Calculated properties

1. Ta3Ga in Pmmn: r2SCAN+SOC average volume per atom 17.2 Å3/atom
2. Sc3ZnGa2 in P4/mmm: PBEsol basal-plane ρλ 16.04 10⁻¹⁶ Ω m², ρ × λ parallel to the c axis 31.73 10⁻¹⁶ Ω m², Poisson's ratio νH in the Hill approximation 0.270, longitudinal wave velocity of the polycrystalline aggregate 5.312 km/s, polycrystalline transverse sound velocity 2.982 km/s, Debye temperature from elastic constants 376.6 K
3. MgHg4SeTe4 in Imm2, 4 GPa: PET-OMAD-S (machine-learned potential) (remark: without LO-TO splitting) highest phonon wavenumber at q = 0 (without LO–TO splitting) 318 1/cm
4. VPdAl2 in P4/mmm: HSE06 electronic density of states near the Fermi level (within about 0.2 eV) 0.529 states/eV per atom, average electron speed at the Fermi level 4.196 10⁵ m/s, isotropic shear modulus μ (Hill approximation) 64.66 GPa, E_VRH 171.0 GPa, elastic constant C11 233.1 GPa, elastic constant C12 138.5 GPa
5. SrAl2 in P6/mmm: PBEsol electronic density of states near the Fermi level (within about 0.2 eV) 0.532 states/eV per atom, average electron speed at the Fermi level 6.288 10⁵ m/s, ħω_p (directional average) 4.936 eV, ωp (basal plane) 4.183 eV, intraband plasma frequency ωp (E ∥ c) 6.173 eV, orientation-averaged ρλ product 13.80 10⁻¹⁶ Ω m²
6. RbCsAu4P2 in I-4m2: HSE06 calculated E_gap 1.74 eV
7. CsLiI2 in P4/nmm, -3% axial strain in the [001] direction: HSE06 calculated E_gap 4.88 eV
8. CuZnIn in F-43m: SG4 min. optical phonon freq. at Γ (imag. as negative) 135.3 1/cm